formula & symmetry & system & functional & remark & result \\
\hline
La2LuNi9 & No. 166 & - & SevenNet-0 (machine-learned potential) & - & volume per atom 14.8 Å^3/atom \\
As2CuLuZn & No. 156 & - & DFT-PBEsol & - & volume per atom 18.4 Å^3/atom \\
C2H9N4Te4P & No. 9 & - & DFT (LDA) & - & effective mass of electrons 0.99 m0 \\
Cr3GaMn2S8 & No. 166 & - & DFT-PBEsol & not the ground state & total magnetic moment per atom 1.35 μB/atom \\
Li2MgSn & No. 216 & - & DFT-PBEsol & - & length of lattice vector a 6.739 Å; crystallographic density D_x 3.406 g/cc; mean NN distance 2.918 Å \\
Ga3NAs2 & P3m1 & - & DFT-PBEsol & - & DOS within ~0.4 eV of E_F 0.098 states/eV per atom \\
AgAu3Sn3 & No. 8 & +0.5% (100) biaxial strain & DFT (r2SCAN) & - & d_max from Sn to its first coordination shell 3.238 Å; ε_⊥ (normal to the (100) plane) -0.660 % \\
AsF6RbTl2 & No. 225 & in the Cs2RbAsF6 lattice & DFT-PBEsol & - & absorption edge at α = 10 μm⁻¹ 5.117 eV; optical reflectivity at a wavelength of 589 nm 9.576 %; n(589 nm) 1.896; extinction coefficient k at 589 nm 0.000; n(193 nm) 1.598; extinction coefficient k at 193 nm 1.060 \\
CoRu7 & No. 225 & in the CoNi7 lattice & r2SCAN+rVV10 & - & DOS within ~0.2 eV of E_F 0.663 states/eV per atom; largest on-site spin moment 0.000 Bohr magnetons \\
GeMg3O8Sn4 & No. 6 & at 3 GPa & SCAN+rVV10 & - & volume per atom 14.7 Å^3/atom \\
CrNi3 & No. 47 & - & DFT-PBEsol & - & volume per atom 10.5 Å^3/atom \\
CdCu2S2Se2Sn & No. 5 & - & optB88-vdW & - & computed electronic band gap 0.00 eV \\
ClHNa2 & No. 123 & - & rVV10 & - & volume per atom 19.5 Å^3/atom \\
InNNb3 & No. 63 & - & PET-MAD-S 1.6 (machine-learned potential) & - & formation energy per atom -0.61 eV/atom \\
CoPdSi4 & R-3m & - & DFT (r2SCAN) & - & formation energy per atom -0.30 eV/atom \\
Co3Ge2S2 & R-3m & - & PET-OMat-S (machine-learned potential) & - & min. optical phonon freq. at Γ (imag. as negative) -46.31 cm-1 \\